First-principles data

1. Ag3KNa2P2 (R-3m), Pb_Ag, substitution level 1/12: r2SCAN+rVV10 calculated HOMO-LUMO gap 0.000 eV
2. In2SnTe (I-42d), Zn substituting for In, 1 in 16: DFT-r2SCAN calculated HOMO-LUMO gap 0.000 eV
3. BiO6ScSr2 (P21/c), Y_Sr, substitution level 1/8: DFT (LDA) calculated HOMO-LUMO gap 0.000 eV
4. CuI2O6 (P21/m), V_O^0 (site 3 of 4), periodic cell with 36 atoms: HSE06+D3(BJ) calculated HOMO-LUMO gap 1.836 eV, net spin magnetization integrated over the cell 4 μ_B, largest local magnetic moment (spin contribution) 0.786 μ_B
5. C3Sc4 (I-43d): DFT-PBEsol calculated HOMO-LUMO gap 0.193 eV, calculated largest gap near E_F 0.294 eV
6. Bi2Ca2CsRb (P4mm), Bi_i^0, periodic cell with 24 atoms: DFT-HSE06 calculated HOMO-LUMO gap 0.000 eV
7. β-GaSe (P63/mmc), Mo substituting for Ga, 1 in 16: r2SCAN+D3(BJ) calculated HOMO-LUMO gap 0.000 eV
8. CGe7Si4Sn4 (Cm): DFT-HSE06 calculated HOMO-LUMO gap 0.000 eV
9. BPbSc3 (R-3m): DFT-r2SCAN calculated HOMO-LUMO gap 0.000 eV
10. stannite Cu2CdSnSe4 (I-42m), S substituting for Se, 1 in 16: DFT-HSE06 calculated HOMO-LUMO gap 0.650 eV
11. F6NiRh (R-3): HSEsol calculated HOMO-LUMO gap 1.839 eV, largest local magnetic moment (spin contribution) 1.794 μ_B
12. IrO4Ta (C2/m), Ir_Ta^0, periodic cell with 48 atoms: DFT-HSE06 calculated HOMO-LUMO gap 0.704 eV, net spin magnetization integrated over the cell 2 μ_B, largest local magnetic moment (spin contribution) 0.434 μ_B
13. Al3GaP3Sb (P3m1), V_Al^0 (next to 4 P), periodic cell with 32 atoms: DFT-HSE06 calculated HOMO-LUMO gap 0.000 eV
14. K2PbO3 (Cmc21), Sc substituting for Pb, 1 in 6: EV93 calculated HOMO-LUMO gap 0.145 eV
15. BiGaPd2Ti2 (I-42d), Ti_Pd^0, periodic cell with 24 atoms: DFT-HSE06 (remark: doubtful: the moment doesn't fit the electron count, so bands are partly filled on this k-mesh) calculated HOMO-LUMO gap 0.000 eV, net spin magnetization integrated over the cell 4.5 μ_B, largest local magnetic moment (spin contribution) 1.285 μ_B
16. BaCdOSe (P63mc), Cu substituting for Cd, 1 in 8: DD-RSH-CAM calculated HOMO-LUMO gap 3.354 eV, net spin magnetization integrated over the cell 1 μ_B, largest local magnetic moment (spin contribution) 0.902 μ_B